Compound & Space group & Case & Theory & Remark & Result \\
\hline
LiMgFeO3 & Imm2 & +0.75% [001] uniaxial strain & DFT-HSE06 & - & magnetic moment per atom 0.0 Bohr magnetons per atom \\
CaAsO3 & R-3 & - & DFT-PBEsol & - & θD from the mean sound velocity 469.5 K \\
Al4BPAs4 & Imm2 & - & GW (G₀W₀@r2SCAN) & - & theoretical direct band gap 1.519 eV \\
Hf2Ti2SnS10 & C2/m & under biaxial strain of +1.6% in the (100) plane & rev-vdW-DF2 & - & me* 0.69 m_0 \\
MgZn3Hg2Te6 & C2 & -1.6% biaxial strain in the (001) plane & revM11 & - & theoretical direct band gap 5.565 eV \\
InGaAlTe3 & Cm & +0.8% biaxial strain in the (001) plane & PET-MAD-S 1.6+D3(BJ) (machine-learned potential) & - & strain energy per atom 0.749 meV atom⁻¹; average in-plane stress (σxx + σyy)/2 (tensile > 0) 0.463 GPa \\
Ti2NiSi2 & P4/mbm & - & DFT-PBEsol & - & density of states within about 0.2 eV of the Fermi energy 0.583 states/eV per atom; G_Hill 109.2 GPa; polycrystalline Young's modulus (Hill) 270.4 GPa; c11 298.4 GPa; c12 104.4 GPa; c13 123.4 GPa \\
Y6O3N2 & C2/m & - & SevenNet-l3i5 (machine-learned potential) & - & V/N 16 Å^3/atom \\
Ga3Al2P4As & R3m & - & PET-MAD-S 1.6 (machine-learned potential) & - & V/N 21 Å^3/atom \\
LiHfRhGe & F-43m & - & DFT-PBEsol & without LO-TO splitting & ω_max(Γ) 411 cm-1 \\
GeSi4C & Imm2 & - & DFT-r2SCAN & - & density of states within about 0.2 eV of the Fermi energy 0.015 states/eV per atom \\
FePd2Ni6 & C2/m & - & EAM (force field) & - & V/N 12 Å^3/atom \\
V2FeNi5 & Cmmm & - & DFT-PBEsol & - & magnetic moment per atom 0.2 Bohr magnetons per atom \\
Ti3Mo4 & I4/mmm & under 10 GPa & DFT (LDA) & - & density of states within about 0.2 eV of the Fermi energy 1.047 states/eV per atom \\
C2H2N4O12 & P2_1/c & - & DFT-r2SCAN & - & theoretical direct band gap 4.525 eV \\
K2ZnGeSe4 & P4/nbm & - & DFT-HSE06 & - & ρ 4.096 g/cm3; avg. NN distance rNN 2.625 Å; a 8.094 Å; unit-cell parameter c 6.585 Å; mean K-site bond distance (CN = 10) 3.433 Å \\
MnFe3Al4 & P4/mmm & - & DFT-PBEsol & - & G_Hill 105.9 GPa; polycrystalline Young's modulus (Hill) 265.1 GPa; c11 273.7 GPa; c12 125.5 GPa; c13 138.0 GPa; c33 252.3 GPa \\
V4Fe2NiPtSn4 & I-4 & - & DFT-r2SCAN & - & θD from the mean sound velocity 322.2 K \\
SrCu4Ge3 & P4/mmm & with the lattice vectors of SrAg4Ge3 & DFT-HSE06 & - & theoretical E_gap 0.0 eV \\
C10H7P3 & P-1 & - & rVV10 & - & V/N 12 Å^3/atom \\
BaHfAsPO8 & Cm & under biaxial strain of +2.4% in the (100) plane & DFT-PBEsol & - & theoretical direct band gap 4.255 eV \\
CoFe7B4 & Amm2 & under 9 GPa & DFT-PBEsol & - & V/N 8 Å^3/atom \\
monoclinic CaGe2O5 & - & - & DFT-PBEsol & - & me* 0.34 m_0 \\
Cd2GeSe4 & C2 & - & mBJ & - & theoretical E_gap 2.0 eV \\